Simulation summary

amorphous SiO2 surface with an OH density of 4.1 nm⁻², reaction O-H* + Hf(NO3)4 → O-Hf(NO3)3* + HNO3 at a full inhibitor layer of (dimethylamino)trimethylsilane (bound by SiMe3(NMe2) + H* → SiC3H9* + C2H7N; 2.8 per nm²), less one molecule per cell,, lateral cell area 1.45 nm², under 10 Pa of gas by transition-state theory on r2SCAN+rVV10 (remark: not checked against measurements; one patch of a glass that a learned potential made; the slab has a lower form; with estimated vibrations) -> Arrhenius activation energy of the reaction from the adsorbed state at 250 °C 0.33 eV, log10(ν / s⁻¹) of the reaction out of the adsorbed state at 250 °C 13.1, log10 k_fwd (k_fwd in s⁻¹, adsorbed reactant) at 250 °C 10.0, log10 of the reverse rate constant in s⁻¹ at 250 °C 12.6, Arrhenius activation energy for desorption of the gaseous product at 250 °C 0.82 eV, log₁₀ of the Arrhenius prefactor for desorption of the gaseous reaction product, in s⁻¹, at 250 °C 18.0
non-crystalline Si3N4 with 4.3 surface NH2 and 4.3 surface NH per square nanometer, reaction Co(CO)3(NO) → Co(CO)2(NO)* + CO, lateral cell area 1.16 nm², under 10 Pa of gas by transition-state theory on rev-vdW-DF2//r2SCAN+rVV10 (remark: this method missed its lab check on sticking probabilities; its edge-sharing tetrahedra may be unusually reactive; one patch of a glass that a learned potential made; the adsorbed and transition states count from slightly different forms of the surface; the slab has a lower form) -> Arrhenius activation energy of the reaction from the adsorbed state at 250 °C 1.01 eV, log10 k_fwd (k_fwd in s⁻¹, adsorbed reactant) at 250 °C 3.1
bare W(110), reaction Ta(NtBu)(NMe2)3 → C10H26N4Ta* + H* (by C-H scission; Ta(NtBu)(NMe2)3 = (tert-butylimido)tris(dimethylamido)tantalum), 1.13 nm² cell, gas at 10 Pa by transition-state theory on optB88-vdW//r2SCAN+rVV10 (remark: r2SCAN+rVV10 missed its lab check on sticking probabilities; with estimated vibrations) -> Arrhenius activation energy of the reaction from the adsorbed state at 250 °C 0.57 eV, log10 k_fwd (k_fwd in s⁻¹, adsorbed reactant) at 250 °C 7.9, log10 of the reverse rate constant in s⁻¹ at 250 °C -2.6, log10 of the reactive sticking coefficient at 250 °C 0.0
amorphous HfO2 surface with an OH density of 6.7 nm⁻², reaction Mo(C6H6)2 → Mo(C6H6)* + C6H6, lateral cell area 1.19 nm², under 10 Pa of gas by transition-state theory on optB88-vdW//r2SCAN+rVV10 (remark: r2SCAN+rVV10 missed its lab check on sticking probabilities; a lower path may exist; one patch of a glass that a learned potential made; the saddle covers only part of the step; the saddle may be that of another motion) -> Arrhenius activation energy of the reaction from the adsorbed state at 250 °C 1.58 eV, log10 k_fwd (k_fwd in s⁻¹, adsorbed reactant) at 250 °C -2.5, log10 of the reverse rate constant in s⁻¹ at 250 °C 9.5
bare (0001) face of ruthenium, reaction [C2H5S]* + HfCl4 → Cl* + [C2H5S]HfCl3 at a full inhibitor layer of diethyl sulfide (bound by Et2S → C2H5S* + C2H5*; 2.5 per nm²), lateral cell area 1.57 nm², under 10 Pa of gas by transition-state theory on optB88-vdW//r2SCAN+rVV10 (remark: not checked against measurements; from a constrained structure, not a true saddle; the products lie above the transition state; with estimated vibrations) -> Arrhenius activation energy of the reaction from the adsorbed state at 250 °C 1.86 eV, log10 k_fwd (k_fwd in s⁻¹, adsorbed reactant) at 250 °C -4.8, log10 of the reactive sticking coefficient at 250 °C -8.0